Calculated properties

| compound | system | functional | remark | result |
|---|---|---|---|---|
| amorphous ternary oxide containing gallium and zinc in a mole ratio of 1 to 5 | O atom (bonded to 1 Ga and 2 Zn; 2.92 Å from the defect) at an O vacancy holding one H (charge -1; as H on metal; the missing O was bonded to 4 Zn; nearest metals Zn at 1.4 Å, Zn at 1.6 Å, Zn at 1.8 Å, Zn at 2.2 Å and Zn at 3.6 Å) | LAK on r2SCAN geometries | such values missed their lab check; a learned potential made the glass; metals trap two of the electrons, and in HSE06 such forms are almost never as stable as charge +1; the sign means little, as η is near 1 | electric quadrupole coupling constant C_Q of the O-17 nucleus -4.44 MHz |
| amorphous Ga2O3 | O atom (bonded to 3 Ga at 1.85 to 1.92 Å) (the higher in coupling of 2 such), defect-free, quenched sample 4 | r2SCAN with semicore states | such values missed their lab check; a learned potential made the glass | electric quadrupole coupling constant C_Q of the O-17 nucleus 6.41 MHz |
| amorphous indium gallium zinc oxide with an atomic ratio of In:Ga:Zn = 3:2:1 | O atom (bonded to 1 In and 2 Ga; 2.78 Å from the defect) at interstitial H (charge -1; as H on metal; nearest metals Ga at 1.6 Å, In at 2.5 Å, In at 2.7 Å, Ga at 3.2 Å and Ga at 3.3 Å) | r²SCAN | such values missed their lab check; a learned potential made the glass; usually not the lowest form at this charge; includes a lasting rearrangement of the glass | electric quadrupole coupling constant C_Q of the O-17 nucleus 5.02 MHz; quadrupolar asymmetry parameter ηQ 0.37 |
| amorphous In-Ga oxide (In:Ga = 3:1) | O atom (bonded to 2 In and 1 Ga; 3.22 Å from the defect) at interstitial H (charge +1; as a hydroxyl; nearest metals Ga at 2.4 Å, In at 2.5 Å, Ga at 2.5 Å, In at 2.6 Å and In at 3.3 Å) | HSE06 on r2SCAN geometries | such values missed their lab check; a learned potential made the glass; the sign means little, as η is near 1 | electric quadrupole coupling constant C_Q of the O-17 nucleus 4.21 MHz |
| amorphous indium gallium zinc oxide with an atomic ratio of In:Ga:Zn = 1:4:1 | O atom (neighbours Ga at 1.89 Å (which has 4 O), Ga at 1.91 Å (5 O), Ga at 2.03 Å (4 O); 2.38 Å from the defect) at interstitial H (charge -1; as H on metal; nearest metals Zn at 1.6 Å, Ga at 1.8 Å, Ga at 2.7 Å, Ga at 3.4 Å and Ga at 3.4 Å) | r²SCAN | such values missed their lab check; a learned potential made the glass; usually not the lowest form at this charge | electric quadrupole coupling constant C_Q of the O-17 nucleus 5.81 MHz; quadrupolar asymmetry parameter ηQ 0.44 |
| amorphous indium gallium zinc oxide with an atomic ratio of In:Ga:Zn = 2:1:2 | O atom (bonded to 2 In and 2 Zn at 1.90 to 2.29 Å), quenched structure 1, no defects | r2SCAN with semicore states | such values missed their lab check; a learned potential made the glass | electric quadrupole coupling constant C_Q of the O-17 nucleus 2.05 MHz |
| amorphous indium gallium zinc oxide with an atomic ratio of In:Ga:Zn = 2:1:1 | O atom (bonded to 1 In, 2 Ga and 1 Zn at 1.91 to 2.31 Å), quenched structure 1, no defects | HSE06 on r2SCAN geometries | such values missed their lab check; a learned potential made the glass | electric quadrupole coupling constant C_Q of the O-17 nucleus 2.76 MHz |
| amorphous InGaZnO4 (a-InGaZnO4) | O atom (bonded to 3 Ga; 2.50 Å from the defect) at an O vacancy holding one H (charge -1; as H on metal; the missing O was bonded to 1 Ga and 2 Zn; nearest metals Ga at 1.7 Å, Zn at 1.9 Å, Zn at 2.1 Å, Ga at 3.2 Å and Ga at 3.6 Å) | HSE06 on r2SCAN geometries | such values missed their lab check; a learned potential made the glass; it may ionize in a larger cell; metals trap two of the electrons, and in HSE06 such forms are almost never as stable as charge +1 | electric quadrupole coupling constant C_Q of the O-17 nucleus 4.47 MHz |
| amorphous ternary oxide containing indium and zinc in a mole ratio of 2 to 1 | O atom (bonded to 3 In and 1 Zn; to 2 In and 2 Zn without the defect; 2.52 Å from the defect) at an O vacancy holding one H (charge -1; as H on metal; the missing O was bonded to 3 In and 1 Zn; nearest metals In at 1.8 Å, In at 2.0 Å, Zn at 2.1 Å, In at 3.2 Å and In at 3.4 Å) | LAK on r2SCAN geometries | such values missed their lab check; a learned potential made the glass; it may ionize in a larger cell; metals trap two of the electrons, and in HSE06 such forms are almost never as stable as charge +1; includes a lasting rearrangement of the glass | electric quadrupole coupling constant C_Q of the O-17 nucleus 2.63 MHz |
| amorphous indium gallium zinc oxide with an atomic ratio of In:Ga:Zn = 4:2:3 | O atom (neighbours Ga at 1.93 Å (which has 3 O), Ga at 1.96 Å (4 O), Zn at 1.99 Å (4 O), In at 2.26 Å (5 O); 2.81 Å from the defect) at an O vacancy holding one H (charge +1; as H on metal; the missing O was bonded to 1 In, 1 Ga and 2 Zn; nearest metals Ga at 1.7 Å, Zn at 2.1 Å, In at 2.5 Å, Zn at 2.8 Å and Zn at 3.5 Å) | r²SCAN | such values missed their lab check; a learned potential made the glass | electric quadrupole coupling constant C_Q of the O-17 nucleus 4.18 MHz; quadrupolar asymmetry parameter ηQ 0.66 |
| amorphous indium gallium zinc oxide with an atomic ratio of In:Ga:Zn = 1:3:2 | O atom (bonded to 1 Ga and 3 Zn at 1.84 to 2.10 Å), quenched structure 4, no defects | r²SCAN | such values missed their lab check; a learned potential made the glass | electric quadrupole coupling constant C_Q of the O-17 nucleus -1.72 MHz; quadrupolar asymmetry parameter ηQ 0.64 |
| amorphous indium gallium zinc oxide with an atomic ratio of In:Ga:Zn = 5:1:3 | O atom (bonded to 4 In at 2.15 to 2.30 Å), quenched structure 1, no defects | r2SCAN with semicore states | such values missed their lab check; a learned potential made the glass | electric quadrupole coupling constant C_Q of the O-17 nucleus 2.62 MHz |
| amorphous In-Ga-Zn oxide (In:Ga:Zn = 2:2:1) | O atom (bonded to 1 In and 2 Ga at 1.86 to 2.14 Å), defect-free, quenched sample 6 | r²SCAN | such values missed their lab check; a learned potential made the glass | electric quadrupole coupling constant C_Q of the O-17 nucleus 3.36 MHz; quadrupolar asymmetry parameter ηQ 0.58 |
| amorphous ternary oxide containing indium and gallium in a mole ratio of 1 to 1 | O atom (bonded to 3 Ga at 1.86 to 1.95 Å), quenched structure 2, no defects | LAK on r2SCAN geometries | such values missed their lab check; a learned potential made the glass | electric quadrupole coupling constant C_Q of the O-17 nucleus 5.81 MHz |
| amorphous indium gallium zinc oxide with an atomic ratio of In:Ga:Zn = 3:1:1 | O atom (bonded to 3 In and 1 Ga; 3.12 Å from the defect) at interstitial H (charge -1; as a hydroxyl; nearest metals In at 2.5 Å, In at 2.6 Å, In at 2.7 Å, Zn at 2.8 Å and In at 2.8 Å) | r²SCAN | such values missed their lab check; a learned potential made the glass; metals trap two of the electrons, and in HSE06 such forms are almost never as stable as charge +1; includes a lasting rearrangement of the glass | electric quadrupole coupling constant C_Q of the O-17 nucleus 2.10 MHz; quadrupolar asymmetry parameter ηQ 0.53 |
| amorphous indium gallium zinc oxide with an atomic ratio of In:Ga:Zn = 4:1:1 | O atom (bonded to 3 In and 1 Ga; 2.94 Å from the defect) at an O vacancy holding two H (charge +2; as one H on metal and a hydroxyl; the missing O was bonded to 2 In, 1 Ga and 1 Zn; nearest metals In at 1.6 Å, Ga at 2.4 Å, In at 2.5 Å, Zn at 2.8 Å and In at 3.7 Å) | HSE06 on r2SCAN geometries | such values missed their lab check; a learned potential made the glass | electric quadrupole coupling constant C_Q of the O-17 nucleus 3.74 MHz |
| amorphous indium gallium zinc oxide with an atomic ratio of In:Ga:Zn = 3:1:2 | O atom (bonded to 2 In and 1 Ga at 1.90 to 2.20 Å), quenched structure 2, no defects | HSE06 on r2SCAN geometries | such values missed their lab check; a learned potential made the glass | electric quadrupole coupling constant C_Q of the O-17 nucleus 5.39 MHz |
| amorphous ternary oxide containing gallium and zinc in a mole ratio of 1 to 1 | O atom (bonded to 4 Ga at 1.92 to 2.14 Å), quenched structure 2, no defects | LAK on r2SCAN geometries | such values missed their lab check; a learned potential made the glass | electric quadrupole coupling constant C_Q of the O-17 nucleus 3.28 MHz |
| amorphous indium gallium zinc oxide with an atomic ratio of In:Ga:Zn = 1:3:6 | O atom (bonded to 4 Zn; 3.02 Å from the defect) at an O vacancy (charge 0; the missing O was bonded to 1 In, 1 Ga and 2 Zn; nearest metals Ga at 1.7 Å, Zn at 1.7 Å, Zn at 1.9 Å, In at 2.8 Å and Ga at 3.5 Å) | r²SCAN | such values missed their lab check; a learned potential made the glass; the sign means little, as η is near 1 | electric quadrupole coupling constant C_Q of the O-17 nucleus 1.17 MHz; quadrupolar asymmetry parameter ηQ 0.91 |
| amorphous indium gallium zinc oxide with an atomic ratio of In:Ga:Zn = 1:1:4 | O atom (bonded to 1 In and 3 Zn; 3.02 Å from the defect) at an O vacancy holding one H (charge +1; as H on metal; the missing O was bonded to 4 Zn; nearest metals Zn at 2.1 Å, Zn at 2.3 Å, Zn at 2.4 Å, Zn at 2.6 Å and Zn at 3.3 Å) | HSE06 on r2SCAN geometries | such values missed their lab check; a learned potential made the glass; includes a lasting rearrangement of the glass | electric quadrupole coupling constant C_Q of the O-17 nucleus 2.31 MHz |
| amorphous In-Zn oxide (In:Zn = 1:5) | O atom (bonded to 2 In and 2 Zn; 3.29 Å from the defect) at interstitial H (charge -1; as H on metal; nearest metals Zn at 1.7 Å, Zn at 1.7 Å, In at 2.7 Å, In at 3.0 Å and Zn at 3.0 Å) | r²SCAN | such values missed their lab check; a learned potential made the glass; usually not the lowest form at this charge | electric quadrupole coupling constant C_Q of the O-17 nucleus 2.31 MHz; quadrupolar asymmetry parameter ηQ 0.47 |
| amorphous ternary oxide containing indium and gallium in a mole ratio of 1 to 2 | O atom (bonded to 2 In and 2 Ga; 3.15 Å from the defect) at interstitial H (charge +1; as a hydroxyl; nearest metals Ga at 2.4 Å, Ga at 2.5 Å, In at 2.6 Å, In at 2.9 Å and In at 3.1 Å) | HSE06 on r2SCAN geometries | such values missed their lab check; a learned potential made the glass | electric quadrupole coupling constant C_Q of the O-17 nucleus -3.06 MHz |
| amorphous In-Ga oxide (In:Ga = 2:1) | O atom (bonded to 3 In and 1 Ga; 3.92 Å from the defect) at an O vacancy (charge +2; the missing O was bonded to 3 In and 1 Ga; nearest metals In at 2.1 Å, Ga at 2.1 Å, In at 2.4 Å, In at 2.7 Å and Ga at 3.1 Å) | LAK on r2SCAN geometries | such values missed their lab check; a learned potential made the glass | electric quadrupole coupling constant C_Q of the O-17 nucleus -1.28 MHz |